Relaxed structures from a DFT study of SiH2(NEt2)2 adsorbed on bare β-Ga2O3(010)

They can include metastable forms and reference structures, such as a clean host or a free molecule. Learned potentials proposed many of the starting structures, and made any amorphous part.

A slab (C8Ga72H22N2O108Si), relaxed in r2SCAN+rVV10 with the first 60 atoms held:
213
Lattice="14.7104 0 0 -4.4115 14.0154 0 0 0 32" pbc="T T F"
O 10.529 1.025 5.001
O 0.819 1.221 5.014
O 5.479 1.308 5.036
O 12.677 3.371 5.035
O 2.627 3.458 5.014
O 7.628 3.654 5
O -0.749 5.696 5.001
O 4.252 5.893 5.014
O 8.912 5.98 5.036
O 1.399 8.043 5.035
O 6.06 8.13 5.014
O 11.061 8.326 5
O 2.684 10.368 5.001
O 7.685 10.564 5.014
O -2.365 10.651 5.036
O 4.832 12.714 5.035
O 9.493 12.801 5.014
O -0.217 12.998 5
Ga 7.073 2.058 5.366
Ga -0.6 2.213 5.404
Ga 4.045 2.466 5.404
Ga 11.083 2.62 5.366
Ga 10.506 6.73 5.366
Ga 2.833 6.885 5.404
Ga 7.478 7.138 5.404
Ga -0.194 7.292 5.366
Ga -0.771 11.402 5.366
Ga 6.266 11.557 5.404
Ga 10.911 11.809 5.404
Ga 3.239 11.964 5.366
Ga 9.795 0.164 6.471
Ga 1.655 0.593 6.488
Ga 1.79 4.086 6.488
Ga 8.361 4.515 6.47
Ga -1.482 4.836 6.471
Ga 5.088 5.264 6.488
Ga 5.223 8.758 6.488
Ga 11.794 9.187 6.47
Ga 1.95 9.508 6.471
Ga 8.521 9.936 6.488
Ga 8.656 13.43 6.488
Ga 0.517 13.858 6.47
O 8.092 1.125 6.574
O 10.064 3.553 6.574
O 11.525 5.797 6.574
O -1.213 8.225 6.574
O 0.247 10.469 6.574
O 2.22 12.897 6.574
O 3.432 1.175 6.684
O 13.146 1.251 6.723
O 5.011 3.428 6.723
O 0.014 3.504 6.684
O 6.865 5.846 6.684
O 1.868 5.923 6.723
O 8.444 8.1 6.723
O 3.447 8.176 6.684
O 10.298 10.518 6.684
O 5.301 10.595 6.723
O -2.834 12.771 6.723
O 6.88 12.847 6.684
O 11.095 8.219 8.049
O -0.172 12.896 8.049
O 5.625 1.111 8.122
O 10.475 1.124 8.051
O 0.905 1.196 8.121
O 2.545 3.468 8.088
O 7.657 3.557 8.053
O 12.513 3.576 8.115
O -0.791 5.795 8.062
O 9.063 5.794 8.134
O 4.329 5.88 8.091
O 5.984 8.14 8.088
O 1.251 8.224 8.128
O -2.208 10.448 8.123
O 2.657 10.454 8.058
O 7.787 10.542 8.138
O 9.415 12.82 8.079
O 4.674 12.897 8.12
Ga 7.381 1.75 8.19
Ga 13.988 2.213 8.239
Ga 4.178 2.473 8.249
Ga 10.759 2.929 8.197
Ga 10.826 6.409 8.194
Ga 2.696 6.867 8.247
Ga -0.51 7.6 8.194
Ga -0.448 11.094 8.194
Ga -3.667 11.822 8.208
Ga 2.919 12.264 8.192
Ga 7.622 7.159 8.256
Ga 6.141 11.534 8.258
Ga 9.797 0.136 9.53
Ga 8.302 4.54 9.544
Ga -1.454 4.801 9.544
Ga 11.761 9.193 9.519
Ga 2.006 9.467 9.546
Ga 0.484 13.875 9.543
Ga 1.741 4.076 9.6
Ga 5.119 5.248 9.603
Ga 5.197 8.748 9.606
Ga 8.563 13.472 9.553
Ga 1.687 0.609 9.681
O 8.158 1.123 9.706
O 3.444 1.229 9.678
O 13.238 1.257 9.697
O -0.019 3.459 9.655
O 9.95 3.571 9.7
O 11.623 5.808 9.717
O 2.03 5.883 9.741
O 6.878 5.891 9.66
O 3.436 8.116 9.676
O -1.31 8.211 9.714
Ga 8.553 9.961 9.715
O 0.357 10.425 9.686
O 10.337 10.575 9.666
O -2.915 12.796 9.677
O 6.831 12.805 9.65
O 2.12 12.872 9.703
O 4.825 3.444 9.753
O 8.274 8.147 9.756
O 5.476 10.554 9.765
O 10.591 1.108 11.023
O -0.317 12.86 11.011
O 5.633 1.136 11.114
O 12.474 3.49 11.121
O 7.488 3.58 11.085
O -0.637 5.739 11.09
O 9.076 5.871 11.141
O 1.228 8.146 11.126
O 10.957 8.273 11.064
O 2.803 10.423 11.098
O -2.168 10.556 11.132
Ga -3.664 11.875 11.136
O 4.624 12.821 11.134
O 9.366 12.806 11.073
O 2.392 3.414 11.226
O 4.422 5.863 11.234
O 5.886 8.11 11.228
O 0.885 1.146 11.266
Ga 7.4 1.73 11.318
Ga 13.893 2.09 11.338
Ga 4.094 2.428 11.336
Ga 10.689 2.924 11.298
Ga 10.857 6.433 11.308
Ga 2.709 6.793 11.346
Ga -0.55 7.576 11.313
O 7.851 10.614 11.333
Ga -0.364 11.052 11.287
Ga 2.842 12.275 11.325
Ga 7.631 7.239 11.359
Ga 6.117 11.518 11.37
Ga -2.795 9.227 12.337
Ga 9.702 0.136 12.355
Ga 1.361 4.342 12.426
Ga 8.46 4.556 12.389
Ga 13.08 4.78 12.389
Ga 5.462 4.892 12.401
Ga 4.856 9.025 12.431
Ga 1.841 9.436 12.393
Ga 0.534 13.85 12.36
Ga 8.428 13.487 12.51
O 10.478 10.512 12.649
O 3.499 0.932 12.662
O 6.686 12.964 12.706
O 8.27 1.106 12.78
O 13.141 1.194 12.764
O 4.853 3.315 12.789
O -0.232 3.611 12.818
O 9.884 3.571 12.785
O 7.026 5.693 12.794
O 11.689 5.812 12.793
O 1.948 5.932 12.801
O 8.348 8.111 12.803
O -1.39 8.234 12.781
O 3.266 8.277 12.784
Ga 8.622 9.849 12.842
O 0.42 10.427 12.795
O 1.976 12.891 12.791
Ga 1.683 0.589 12.867
O 5.487 10.579 12.872
O -3.207 12.731 12.899
H 9.227 12.504 13.612
H 10.23 7.982 13.961
Si 10.6 11.699 14.002
H 1.199 1.36 14.118
H 13.835 0.341 14.633
N 9.084 10.527 14.698
H -3.008 10.967 14.68
H 11.554 8.885 14.808
H 7.665 12.065 14.835
C 10.573 8.416 14.903
H 7.04 10.491 15.209
H -1.383 12.521 15.319
C 7.905 11.145 15.37
C 14.474 0.102 15.482
C 9.526 9.341 15.508
N -4.076 12.969 15.496
H 10.715 7.566 15.573
H 8.63 8.748 15.722
H 2.757 0.105 16.025
H -0.38 2.117 16.072
C -1.718 13.047 16.214
C -0.154 1.153 16.525
H 9.9 9.717 16.465
C -3.136 12.631 16.579
H -3.184 11.551 16.718
C 8.038 11.425 16.861
H 0.81 1.198 17.026
H -1.036 12.797 17.027
H 8.943 11.985 17.102
H 7.182 12.023 17.177
H 13.785 0.957 17.281
H 8.036 10.513 17.458
H -3.465 13.102 17.506

A slab (C8Ga72H22N2O108Si), relaxed in r2SCAN+rVV10 with the first 60 atoms held:
213
Lattice="14.7104 0 0 -4.4115 14.0154 0 0 0 32" pbc="T T F"
O 10.529 1.025 5.001
O 0.819 1.221 5.014
O 5.479 1.308 5.036
O 12.677 3.371 5.035
O 2.627 3.458 5.014
O 7.628 3.654 5
O -0.749 5.696 5.001
O 4.252 5.893 5.014
O 8.912 5.98 5.036
O 1.399 8.043 5.035
O 6.06 8.13 5.014
O 11.061 8.326 5
O 2.684 10.368 5.001
O 7.685 10.564 5.014
O -2.365 10.651 5.036
O 4.832 12.714 5.035
O 9.493 12.801 5.014
O -0.217 12.998 5
Ga 7.073 2.058 5.366
Ga -0.6 2.213 5.404
Ga 4.045 2.466 5.404
Ga 11.083 2.62 5.366
Ga 10.506 6.73 5.366
Ga 2.833 6.885 5.404
Ga 7.478 7.138 5.404
Ga -0.194 7.292 5.366
Ga -0.771 11.402 5.366
Ga 6.266 11.557 5.404
Ga 10.911 11.809 5.404
Ga 3.239 11.964 5.366
Ga 9.795 0.164 6.471
Ga 1.655 0.593 6.488
Ga 1.79 4.086 6.488
Ga 8.361 4.515 6.47
Ga -1.482 4.836 6.471
Ga 5.088 5.264 6.488
Ga 5.223 8.758 6.488
Ga 11.794 9.187 6.47
Ga 1.95 9.508 6.471
Ga 8.521 9.936 6.488
Ga 8.656 13.43 6.488
Ga 0.517 13.858 6.47
O 8.092 1.125 6.574
O 10.064 3.553 6.574
O 11.525 5.797 6.574
O -1.213 8.225 6.574
O 0.247 10.469 6.574
O 2.22 12.897 6.574
O 3.432 1.175 6.684
O 13.146 1.251 6.723
O 5.011 3.428 6.723
O 0.014 3.504 6.684
O 6.865 5.846 6.684
O 1.868 5.923 6.723
O 8.444 8.1 6.723
O 3.447 8.176 6.684
O 10.298 10.518 6.684
O 5.301 10.595 6.723
O -2.834 12.771 6.723
O 6.88 12.847 6.684
O 5.632 1.116 8.128
O 10.484 1.115 8.064
O 0.896 1.212 8.09
O 2.551 3.465 8.089
O 7.663 3.552 8.063
O 12.527 3.559 8.126
O -0.784 5.786 8.06
O 9.063 5.775 8.119
O 4.343 5.873 8.11
O 5.972 8.147 8.092
O 1.238 8.225 8.121
O 11.109 8.229 8.055
O -2.222 10.457 8.129
O 2.634 10.46 8.053
O 7.78 10.544 8.128
O 9.416 12.815 8.084
O -0.188 12.903 8.055
O 4.671 12.911 8.122
Ga 7.394 1.739 8.199
Ga 13.976 2.206 8.244
Ga 4.184 2.468 8.249
Ga 10.77 2.92 8.193
Ga 10.821 6.426 8.188
Ga 7.605 7.15 8.183
Ga -0.521 7.597 8.196
Ga -0.464 11.096 8.191
Ga 6.147 11.553 8.243
Ga 2.916 12.265 8.194
Ga 2.699 6.87 8.251
Ga -3.666 11.815 8.25
Ga 8.347 4.511 9.548
Ga 1.953 9.476 9.539
Ga 9.819 0.125 9.555
Ga 1.682 0.579 9.604
Ga 1.77 4.079 9.61
Ga -1.441 4.807 9.55
O 8.36 8.125 9.64
Ga 5.14 8.79 9.597
Ga 11.762 9.206 9.555
Ga 8.61 13.434 9.588
Ga 0.466 13.877 9.551
O 3.442 1.214 9.668
O 8.192 1.15 9.726
O 13.305 1.227 9.735
O 0.004 3.454 9.679
O 9.972 3.517 9.717
Ga 5.106 5.256 9.65
O 11.615 5.77 9.688
O 6.887 5.889 9.655
O 3.409 8.119 9.655
O -1.311 8.207 9.713
Ga 8.548 9.955 9.695
O 0.317 10.467 9.701
O 5.447 10.586 9.718
O 10.308 10.576 9.691
O 6.856 12.801 9.658
O 2.114 12.914 9.695
O 4.841 3.449 9.75
O 2.062 5.883 9.758
O -3.018 12.791 9.752
Ga 7.588 7.151 11.047
O 10.943 8.212 11.041
O 2.77 10.461 11.005
O 10.661 1.063 11.1
O 5.643 1.176 11.124
O 12.501 3.501 11.115
O 7.498 3.614 11.1
O -0.637 5.769 11.088
O 9.073 5.812 11.095
O 5.936 8.107 11.115
O 1.227 8.178 11.12
O -2.2 10.494 11.127
O 4.638 12.848 11.11
O -0.342 12.908 11.088
O 0.988 1.211 11.228
O 2.461 3.456 11.241
O 9.261 12.785 11.216
Ga 7.413 1.769 11.322
Ga 13.993 2.161 11.334
Ga 10.731 2.903 11.321
O 4.457 5.891 11.285
Ga 10.868 6.392 11.281
Ga 2.736 6.872 11.348
Ga -0.551 7.618 11.328
O 7.79 10.489 11.339
Ga -0.414 11.059 11.328
Ga 10.966 11.8 11.335
Ga 2.855 12.272 11.295
Ga 4.176 2.521 11.357
Ga 6.062 11.449 11.354
Ga 9.647 0.11 12.397
Ga 2.011 0.248 12.412
Ga 1.409 4.398 12.413
Ga 8.479 4.549 12.41
Ga 13.104 4.795 12.389
Ga -2.869 9.197 12.375
Ga 1.933 9.48 12.364
Ga 8.215 13.741 12.383
Ga 0.62 13.888 12.391
Ga 5.39 5.033 12.616
O 8.248 7.923 12.614
Ga 5.115 8.814 12.637
O 3.341 8.292 12.69
O 10.394 10.34 12.687
O 3.593 1.023 12.771
O 8.26 1.145 12.793
O 13.23 1.299 12.787
O 4.949 3.364 12.816
O -0.174 3.638 12.774
O 9.897 3.553 12.792
O 11.674 5.778 12.783
O 1.991 5.977 12.81
O -1.428 8.23 12.788
Ga 8.668 9.748 12.801
O 0.478 10.434 12.777
O 5.293 10.571 12.759
O -2.998 12.685 12.798
O 2.053 12.916 12.784
O 6.651 12.959 12.801
O 7.071 5.714 12.952
H 6.093 8.034 13.715
H 4.377 6.362 13.899
H 10.539 7.996 14.027
Si 7.673 7.388 14.174
H 8.884 6.598 14.497
N 8.251 9.23 14.688
H 6.333 10.073 14.745
H 8.056 11.94 14.835
C 4.453 6.002 14.944
H 4.82 4.975 15.012
C 10.658 8.355 15.052
H 11.605 8.892 15.134
H 3.402 6.002 15.242
C 7.209 10.028 15.393
H 7.347 4.142 15.512
C 9.5 9.243 15.521
N 6.741 6.865 15.569
H 10.748 7.441 15.636
H 4.96 7.989 15.562
H 9.846 10.275 15.569
C 7.624 11.455 15.716
C 5.307 6.971 15.766
H 6.739 12.03 15.99
H 6.941 9.487 16.307
C 7.113 4.544 16.501
H 8.493 6.181 16.464
H 9.201 8.955 16.535
H 8.341 11.523 16.533
C 7.417 6.038 16.571
H 6.065 4.329 16.716
H 5.093 6.794 16.826
H 7.715 4.001 17.233
H 7.154 6.415 17.57

A slab (C8Ga72H22N2O108Si), relaxed in r2SCAN+rVV10 with the first 60 atoms held:
213
Lattice="14.7104 0 0 -4.4115 14.0154 0 0 0 32" pbc="T T F"
O 10.529 1.025 5.001
O 0.819 1.221 5.014
O 5.479 1.308 5.036
O 12.677 3.371 5.035
O 2.627 3.458 5.014
O 7.628 3.654 5
O -0.749 5.696 5.001
O 4.252 5.893 5.014
O 8.912 5.98 5.036
O 1.399 8.043 5.035
O 6.06 8.13 5.014
O 11.061 8.326 5
O 2.684 10.368 5.001
O 7.685 10.564 5.014
O -2.365 10.651 5.036
O 4.832 12.714 5.035
O 9.493 12.801 5.014
O -0.217 12.998 5
Ga 7.073 2.058 5.366
Ga -0.6 2.213 5.404
Ga 4.045 2.466 5.404
Ga 11.083 2.62 5.366
Ga 10.506 6.73 5.366
Ga 2.833 6.885 5.404
Ga 7.478 7.138 5.404
Ga -0.194 7.292 5.366
Ga -0.771 11.402 5.366
Ga 6.266 11.557 5.404
Ga 10.911 11.809 5.404
Ga 3.239 11.964 5.366
Ga 9.795 0.164 6.471
Ga 1.655 0.593 6.488
Ga 1.79 4.086 6.488
Ga 8.361 4.515 6.47
Ga -1.482 4.836 6.471
Ga 5.088 5.264 6.488
Ga 5.223 8.758 6.488
Ga 11.794 9.187 6.47
Ga 1.95 9.508 6.471
Ga 8.521 9.936 6.488
Ga 8.656 13.43 6.488
Ga 0.517 13.858 6.47
O 8.092 1.125 6.574
O 10.064 3.553 6.574
O 11.525 5.797 6.574
O -1.213 8.225 6.574
O 0.247 10.469 6.574
O 2.22 12.897 6.574
O 3.432 1.175 6.684
O 13.146 1.251 6.723
O 5.011 3.428 6.723
O 0.014 3.504 6.684
O 6.865 5.846 6.684
O 1.868 5.923 6.723
O 8.444 8.1 6.723
O 3.447 8.176 6.684
O 10.298 10.518 6.684
O 5.301 10.595 6.723
O -2.834 12.771 6.723
O 6.88 12.847 6.684
O 5.638 1.104 8.12
O 10.483 1.127 8.059
O 0.895 1.206 8.09
O 2.553 3.467 8.081
O 7.673 3.556 8.059
O 12.522 3.573 8.119
O -0.795 5.801 8.064
O 9.085 5.78 8.125
O 4.336 5.887 8.088
O 6.004 8.142 8.078
O 1.237 8.235 8.147
O 11.142 8.239 8.109
O 2.619 10.449 8.099
O 7.738 10.552 8.075
O 9.405 12.806 8.089
O -0.179 12.906 8.054
O 4.652 12.921 8.115
Ga 7.39 1.749 8.19
Ga 13.978 2.214 8.235
Ga 4.183 2.465 8.236
Ga 10.766 2.933 8.192
Ga 10.841 6.435 8.204
Ga 2.69 6.891 8.248
Ga 7.636 7.142 8.246
Ga -0.52 7.613 8.204
O -2.202 10.459 8.156
Ga -0.445 11.095 8.186
Ga 6.103 11.555 8.237
Ga -3.662 11.8 8.247
Ga 2.901 12.256 8.209
Ga 9.8 0.149 9.539
Ga 8.344 4.532 9.545
Ga -1.45 4.809 9.547
Ga 0.484 13.881 9.547
Ga 1.693 0.572 9.597
Ga 1.763 4.099 9.585
Ga 5.154 5.247 9.578
Ga 5.178 8.768 9.567
Ga 11.783 9.219 9.648
Ga 1.975 9.486 9.647
Ga 8.565 9.926 9.563
O 10.309 10.554 9.645
O 6.81 12.816 9.648
Ga 8.573 13.452 9.571
O 8.171 1.132 9.714
O 3.445 1.228 9.652
O 13.281 1.244 9.713
O 4.881 3.436 9.716
O 0.003 3.458 9.664
O 9.974 3.539 9.716
O 11.625 5.799 9.723
O 2.045 5.9 9.743
O 6.917 5.888 9.662
O 3.434 8.121 9.657
O 8.357 8.111 9.727
O 0.32 10.478 9.706
O 5.356 10.589 9.701
O 2.104 12.858 9.736
O -1.285 8.21 9.755
O -3.019 12.781 9.751
O 10.635 1.072 11.083
O 5.64 1.157 11.107
O 12.514 3.505 11.103
O 7.516 3.594 11.082
O -0.616 5.755 11.083
O 5.941 8.123 11.139
O 7.747 10.617 11.086
O -0.395 12.968 11.052
O 0.987 1.2 11.214
O 2.472 3.428 11.185
O 4.475 5.848 11.202
O 9.12 5.863 11.153
O 1.271 8.19 11.155
O 11.072 8.226 11.219
O 2.778 10.377 11.224
O -2.268 10.467 11.213
O 4.597 12.83 11.155
O 9.247 12.869 11.197
Ga 7.405 1.753 11.313
Ga 14.002 2.149 11.308
Ga 4.168 2.493 11.306
Ga 10.741 2.908 11.312
Ga 10.908 6.401 11.344
Ga 2.8 6.852 11.325
Ga 7.628 7.183 11.316
Ga -0.462 7.574 11.293
Ga -0.51 11.121 11.255
Ga 6.067 11.525 11.285
Ga 10.915 11.859 11.324
Ga 2.812 12.21 11.358
Ga 9.633 0.123 12.401
Ga 2.012 0.257 12.414
Ga 1.469 4.345 12.399
Ga 8.497 4.545 12.396
Ga 13.165 4.748 12.39
Ga 5.499 4.926 12.405
Ga 4.929 9.014 12.39
Ga 8.609 9.763 12.431
Ga 8.21 13.777 12.402
Ga 0.594 13.882 12.39
Ga 11.717 9.31 12.608
Ga 1.773 9.368 12.617
O 10.203 10.53 12.553
O 1.992 5.948 12.745
O 3.403 8.18 12.663
O 0.376 10.576 12.678
O 3.588 1.032 12.774
O 8.263 1.177 12.795
O 13.217 1.342 12.78
O 4.908 3.342 12.781
O -0.122 3.601 12.758
O 9.942 3.59 12.784
O 7.071 5.699 12.785
O 11.804 5.803 12.807
O 8.245 8.112 12.808
O -1.144 8.322 12.841
O 5.564 10.576 12.805
O -3.001 12.699 12.799
O 2.037 12.949 12.822
O 6.649 12.997 12.797
H 3.474 10.624 14.241
Si -0.783 8.868 14.417
H 11.582 7.049 14.452
N 1.181 8.891 14.493
N -2.858 9.118 14.528
H 1.179 6.815 14.677
H 10.089 7.925 14.701
H 9.555 11.051 14.716
H 2.756 7.51 14.804
H 1.117 10.962 14.807
H -2.771 11.186 14.849
H -0.798 10.247 14.937
C 11.146 7.888 14.994
C 1.722 7.647 15.119
C 3.115 10.34 15.238
H -0.882 7.705 15.328
C 1.615 10.106 15.258
C -3.212 10.314 15.335
H 3.688 9.472 15.572
C 10.019 10.589 15.587
H 9.455 9.695 15.856
H 3.363 11.18 15.889
H 1.256 10.025 16.287
H -2.706 10.204 16.301
H 9.927 11.294 16.415
C 11.244 7.635 16.493
C 1.626 7.579 16.637
H 10.79 6.667 16.709
H 12.281 7.6 16.829
H 1.905 6.572 16.953
H 0.615 7.771 16.999
H 2.304 8.274 17.135
H 10.721 8.384 17.087

A slab (C8Ga72H22N2O108Si), relaxed in r2SCAN+rVV10 with the first 60 atoms held:
213
Lattice="14.7104 0 0 -4.4115 14.0154 0 0 0 32" pbc="T T F"
O 10.529 1.025 5.001
O 0.819 1.221 5.014
O 5.479 1.308 5.036
O 12.677 3.371 5.035
O 2.627 3.458 5.014
O 7.628 3.654 5
O -0.749 5.696 5.001
O 4.252 5.893 5.014
O 8.912 5.98 5.036
O 1.399 8.043 5.035
O 6.06 8.13 5.014
O 11.061 8.326 5
O 2.684 10.368 5.001
O 7.685 10.564 5.014
O -2.365 10.651 5.036
O 4.832 12.714 5.035
O 9.493 12.801 5.014
O -0.217 12.998 5
Ga 7.073 2.058 5.366
Ga -0.6 2.213 5.404
Ga 4.045 2.466 5.404
Ga 11.083 2.62 5.366
Ga 10.506 6.73 5.366
Ga 2.833 6.885 5.404
Ga 7.478 7.138 5.404
Ga -0.194 7.292 5.366
Ga -0.771 11.402 5.366
Ga 6.266 11.557 5.404
Ga 10.911 11.809 5.404
Ga 3.239 11.964 5.366
Ga 9.795 0.164 6.471
Ga 1.655 0.593 6.488
Ga 1.79 4.086 6.488
Ga 8.361 4.515 6.47
Ga -1.482 4.836 6.471
Ga 5.088 5.264 6.488
Ga 5.223 8.758 6.488
Ga 11.794 9.187 6.47
Ga 1.95 9.508 6.471
Ga 8.521 9.936 6.488
Ga 8.656 13.43 6.488
Ga 0.517 13.858 6.47
O 8.092 1.125 6.574
O 10.064 3.553 6.574
O 11.525 5.797 6.574
O -1.213 8.225 6.574
O 0.247 10.469 6.574
O 2.22 12.897 6.574
O 3.432 1.175 6.684
O 13.146 1.251 6.723
O 5.011 3.428 6.723
O 0.014 3.504 6.684
O 6.865 5.846 6.684
O 1.868 5.923 6.723
O 8.444 8.1 6.723
O 3.447 8.176 6.684
O 10.298 10.518 6.684
O 5.301 10.595 6.723
O -2.834 12.771 6.723
O 6.88 12.847 6.684
O -0.801 5.794 8.047
O 5.636 1.119 8.128
O 10.499 1.115 8.058
O 0.9 1.205 8.093
O 2.539 3.479 8.109
O 7.668 3.56 8.054
O 12.52 3.559 8.123
O 9.053 5.787 8.126
O 4.349 5.865 8.127
O 5.979 8.142 8.087
O 1.244 8.243 8.11
O 11.088 8.234 8.056
O -2.214 10.461 8.126
O 2.652 10.462 8.061
O 7.764 10.555 8.089
O 9.417 12.81 8.091
O -0.179 12.903 8.05
O 4.687 12.904 8.126
Ga 7.397 1.754 8.193
Ga 4.178 2.494 8.233
Ga 10.763 2.926 8.196
Ga 10.813 6.427 8.188
Ga 2.712 6.875 8.227
Ga 7.606 7.142 8.245
Ga -0.513 7.598 8.194
Ga -0.456 11.093 8.19
Ga 6.132 11.549 8.243
Ga -3.66 11.815 8.247
Ga 2.929 12.269 8.191
Ga 13.975 2.204 8.254
Ga 8.332 4.537 9.546
Ga -1.474 4.813 9.535
Ga 11.752 9.205 9.549
Ga 1.974 9.479 9.545
Ga 0.5 13.872 9.528
Ga 9.847 0.14 9.553
Ga 1.693 0.587 9.607
Ga 1.731 4.103 9.64
Ga 5.183 8.76 9.598
Ga 8.555 9.928 9.6
Ga 8.64 13.437 9.61
O 8.201 1.108 9.691
O 3.462 1.222 9.658
O 4.874 3.448 9.743
O -0.015 3.451 9.667
O 9.97 3.542 9.709
Ga 5.113 5.265 9.69
O 11.591 5.794 9.696
O 1.993 5.914 9.688
O 6.87 5.906 9.693
O 3.423 8.124 9.662
O 8.261 8.124 9.743
O -1.312 8.246 9.697
O 0.353 10.497 9.702
O 5.471 10.568 9.739
O 10.315 10.561 9.671
O -2.994 12.795 9.745
O 6.877 12.797 9.68
O 2.137 12.886 9.709
O 13.321 1.227 9.757
O 7.518 3.548 11.032
O -0.687 5.8 10.993
O -0.323 12.926 11.049
O 10.657 1.109 11.087
O 5.673 1.184 11.12
O 12.508 3.515 11.132
O 9.082 5.836 11.12
O 1.208 8.243 11.068
O 10.936 8.244 11.088
O 2.835 10.424 11.089
O -2.197 10.523 11.124
O 4.678 12.859 11.114
O 1.011 1.238 11.219
Ga 4.133 2.455 11.226
O 2.506 3.477 11.209
O 5.836 8.122 11.233
O 7.869 10.555 11.226
O 9.333 12.802 11.234
Ga 7.464 1.728 11.291
Ga -0.681 2.226 11.348
Ga 10.731 2.955 11.326
O 4.324 5.873 11.297
Ga 10.872 6.394 11.322
Ga 2.61 6.836 11.275
Ga 7.557 7.149 11.322
Ga -0.551 7.601 11.297
Ga -0.419 11.094 11.299
Ga 6.176 11.525 11.326
Ga -3.673 11.858 11.348
Ga 2.908 12.264 11.307
Ga 9.701 0.133 12.394
Ga 8.415 4.53 12.353
Ga -1.505 4.827 12.37
Ga 4.79 9.11 12.384
Ga -2.799 9.214 12.388
Ga 1.819 9.483 12.395
Ga 8.89 9.598 12.414
Ga 8.318 13.761 12.427
Ga 0.642 13.873 12.355
Ga 1.979 0.337 12.475
O 1.696 6.043 12.635
O 3.628 1.048 12.677
O -0.092 3.659 12.709
Ga 1.654 4.268 12.68
O 6.98 5.678 12.687
O 8.267 1.106 12.79
O 13.34 1.312 12.828
O 4.823 3.397 12.811
O 9.849 3.569 12.787
Ga 5.213 5.261 12.77
O 11.748 5.777 12.781
O 8.281 8.024 12.802
O -1.363 8.248 12.781
O 3.231 8.327 12.816
O 10.474 10.367 12.775
O 0.419 10.498 12.787
O 5.418 10.672 12.789
O -2.927 12.727 12.82
O 2.061 12.896 12.778
O 6.729 13.001 12.77
H 2.667 3.824 13.884
H 1.66 2.024 14.038
Si 4.322 3.289 14.434
H 2.686 5.928 14.498
H 6.524 7.23 14.634
N 4.637 5.165 14.699
H 5.374 0.266 15.011
C 1.94 1.815 15.086
H 5.603 2.856 15.053
H 6.662 4.759 15.124
H 3.831 7.073 15.094
H -0.64 13.502 15.118
H 1.861 0.727 15.221
C 3.52 6.032 15.188
N 3.319 2.213 15.335
C 5.867 5.373 15.545
C 6.329 6.815 15.626
C 4.536 0.035 15.677
H -0.095 2.142 15.719
H 0.92 3.588 15.772
C 0.904 2.512 15.954
H 7.279 6.845 16.161
H 5.628 7.453 16.164
C 3.983 1.312 16.298
H 0.507 13.377 16.446
H 5.663 4.973 16.541
C 3.107 5.721 16.616
H 2.905 4.656 16.746
H 4.791 1.853 16.791
H 2.192 6.268 16.845
H 1.11 2.341 17.013
H 3.256 1.068 17.08
H 3.86 6.02 17.347
